Calculated properties

LDA predicts that trigonal TiZrHfBa$_{3}$O$_{9}$ (P3m1, trigonal) (remark: doubtful: it includes the strain energy of another functional's geometry) has a ΔE$_{f}$ of -3.7 eV atom⁻¹. PBEsol gives HfTi3Se8 (P1) a ΔE$_{f}$ of -1.0 eV atom⁻¹. PBEsol+D3(BJ) gives KCdSbBrCl5 (P1) (remark: doubtful: it includes the strain energy of another functional's geometry) a ΔE$_{f}$ of -1.3 eV atom⁻¹. BEEF-vdW gives tetragonal TaScSr$_{2}$O$_{6}$ (I4/m, tetragonal) a ΔE$_{f}$ of -3.3 eV atom⁻¹. PBEsol predicts that monoclinic GaIn$_{3}$P$_{2}$Sb$_{2}$ (C2/m, monoclinic) has a ΔE$_{f}$ of 0.0 eV atom⁻¹. WC gives rhombohedral AlScF$_{6}$ (R$\bar{3}$, rhombohedral) (remark: doubtful: it includes the strain energy of another functional's geometry) a ΔE$_{f}$ of -3.8 eV atom⁻¹. LDA predicts that triclinic AuSeCl (P$\bar{1}$, triclinic) has a ΔE$_{f}$ of -0.1 eV atom⁻¹. RPA@PBEsol predicts that tetragonal Al$_{2}$RhFe (P4/mmm, tetragonal) (remark: doubtful: it includes the strain energy of another functional's geometry) has a ΔE$_{f}$ of -0.7 eV atom⁻¹. vdW-DF-C09 predicts that monoclinic SnSrSe$_{2}$ (Cm, monoclinic) (remark: doubtful) has a ΔE$_{f}$ of -1.4 eV atom⁻¹. r²SCAN+SOC gives K2AuBr4 (P4/mmm) a ΔE$_{f}$ of -1.3 eV atom⁻¹. r2SCAN predicts that monoclinic KSePTe (Cc, monoclinic) has a ΔE$_{f}$ of -0.5 eV atom⁻¹. vdW-DF-cx gives rhombohedral CaAg$_{4}$Sb$_{2}$ (R$\bar{3}$m, rhombohedral) (remark: doubtful: it includes the strain energy of another functional's geometry) a ΔE$_{f}$ of -0.3 eV atom⁻¹. PET-OMAD-S (machine-learned potential) predicts that rhombohedral Ga$_{2}$In$_{2}$P$_{3}$Sb (R3m, rhombohedral) has a ΔE$_{f}$ of -0.2 eV atom⁻¹. PET-MAD-S 1.6+D3(BJ) (machine-learned potential) gives La4SeS3At4 (Cm) a ΔE$_{f}$ of -2.2 eV atom⁻¹. LDA gives K2MgZnSTe2 (Cm) a ΔE$_{f}$ of -1.0 eV atom⁻¹. optB88-vdW predicts that tetragonal Cu$_{2}$AgMg$_{3}$ (P4/mmm, tetragonal) has a ΔE$_{f}$ of -0.2 eV atom⁻¹. MACE-MPA-0 (machine-learned potential) predicts that monoclinic Cd$_{4}$ZnSSeTe$_{3}$ (Cm, monoclinic) has a ΔE$_{f}$ of -0.5 eV atom⁻¹. LDA predicts that LiCaSeCl (R3m) (remark: doubtful: it includes the strain energy of another functional's geometry) has a ΔE$_{f}$ of -1.7 eV atom⁻¹. PET-OMat-S (machine-learned potential) gives orthorhombic HfY$_{2}$N (Immm, orthorhombic) a ΔE$_{f}$ of -0.8 eV atom⁻¹. PET-MAD-S 1.6 (machine-learned potential) predicts that monoclinic HfK$_{2}$F$_{4}$BrCl (Cm, monoclinic) has a ΔE$_{f}$ of -3.2 eV atom⁻¹. HSE06 predicts that tetragonal NiRuSc$_{2}$ (P4/mmm, tetragonal) has a ΔE$_{f}$ of -0.7 eV atom⁻¹. LDA gives rhombohedral In$_{2}$SnSe$_{2}$Te$_{2}$ (R3m, rhombohedral) (remark: doubtful: it includes the strain energy of another functional's geometry) a ΔE$_{f}$ of -0.3 eV atom⁻¹. optB88-vdW gives SnZrSiGeO7 (P1) (remark: doubtful: it includes the strain energy of another functional's geometry) a ΔE$_{f}$ of -2.6 eV atom⁻¹. HSE06 gives tetragonal RhRuSrSi$_{2}$ (I$\bar{4}$m2, tetragonal) (remark: doubtful: it includes the strain energy of another functional's geometry) a ΔE$_{f}$ of -0.9 eV atom⁻¹.